First-principles data

Within DFT-PBEsol, FePd in P63/mmc is found to have a bulk modulus of 193 GPa.
cubic SnF<sub>2</sub> (tin difluoride) in Fm-3m was studied in PET-MAD-S 1.6 (machine-learned potential), where its bulk modulus equals 82 GPa. In the lab, SnF2 (monoclinic, C2/c) shows a bulk modulus of 17.19 GPa (single crystal, 293 K, adiabatic, Hill average of single-crystal constants, ultrasonic pulse).
Within PET-OMat-S (machine-learned potential), monoclinic C<sub>5</sub>Hf<sub>4</sub>NZr<sub>2</sub> in Pm is found to have a bulk modulus of 233 GPa.
Within DFT-PBE, BeCd2SSe2 in Imm2 is found to have a bulk modulus of 56 GPa.
Within SevenNet-l3i5 (machine-learned potential), ZnCdO2 in P-4m2 is found to have a bulk modulus of 114 GPa.
Ta5NbC6 in C2/m was studied in SevenNet-0 (machine-learned potential), where its bulk modulus equals 310 GPa.
monoclinic ordered Ge<sub>1.5</sub>Si<sub>1.5</sub>N<sub>4</sub> in Cc was studied in PET-OMat-S (machine-learned potential), where its bulk modulus equals 192 GPa.
Within DFT-PBEsol, monoclinic In<sub>2</sub>S<sub>2</sub>Te in Cc is found to have a bulk modulus of 24 GPa.